AlC3Cr2Ti2 [P63/mmc], point defect Hf_Ti, with 25% hafnium by AM05 => density of states within about 0.4 eV of the Fermi level 0.572 states/eV per atom, spin polarisation near the Fermi level 21.04 %, net spin moment of the cell 3.827 μB, largest spin moment on one atom 1.036 μB
S3SeTaW, point defect P_S (site 1 of 3) in a sheet, sublattice concentration 1/18 by DFT-PBEsol => substitution energy 1.89 eV
GaSrZn [Imm2], neutral point defect Va_Ga, 24 atoms per supercell by DFT-HSE06 => density of states within about 0.4 eV of the Fermi level 0.398 states/eV per atom
ordered IrIn0.2Al0.8 (101) surface [P4/mmm], 8.8 Å thick film by optPBE-vdW => work function 4.30 eV
2H-barium nickel trioxide, point defect Zn_Ni, sublattice concentration 1/6 by DFT-PBEsol => net spin moment of the cell 1.902 μB, largest spin moment on one atom 0.159 μB
As2Ga5InP4 [C222], point defect Si_Ga (site 1 of 3), sublattice concentration 1/10 by TM (remark: doubtful: it includes the strain energy of another functional's geometry) => substitution energy 1.32 eV
caesium octahydrotriborate [Cmcm], neutral point defect Va_H (site 1 of 3), 72-atom cell, chemical potentials of the pure elements by DFT-PBEsol => formation energy 1.85 eV
Al8Au [I4/mmm] by HSE03 => calculated band gap 0.00 eV
Ge3Y2Zn6 [P31m], neutral point defect Va_Ge, 33 atoms per supercell by EV93 => density of states within about 0.4 eV of the Fermi level 0.267 states/eV per atom
Cu2MgSc (10-10) surface [P63/mmc], 7.6 Å thick film by DFT-HSE06 => work function 3.68 eV
CrHfSi [Pnma], point defect Y_Hf, sublattice concentration 1/8 by MS1 (remark: doubtful: it includes the strain energy of another functional's geometry) => substitution energy 1.12 eV
CaCu4Al7Pb [P1], middle pair by r²SCAN+rVV10+SOC (remark: doubtful: it includes the strain energy of another functional's geometry) => interaction energy of the pair (negative for attraction) -0.262 eV
Au3InSb2 (110) surface [I4/mmm], 8.4 Å thick film by SOGGA (remark: doubtful) => density of states within about 0.2 eV of the Fermi level 0.428 states/eV per atom
Ga8B8P11TeSb4 [P1] by DFT-HSE06 => calculated widest gap near the Fermi level 0.933 eV, calculated gap between filled and empty levels 0.000 eV
In3La3NiPt2 [P31m], neutral point defect Ni_i, 27 atoms per supercell by SOGGA (remark: doubtful: the average over energy may be far from the value at the Fermi level itself, and can even change the other way) => density of states within about 0.4 eV of the Fermi level 0.652 states/eV per atom
BaNiO2 [Cmcm], (100) surface, 14.1 Å film by GAM (remark: doubtful: it includes the strain energy of another functional's geometry) => surface energy 1.14 J/m²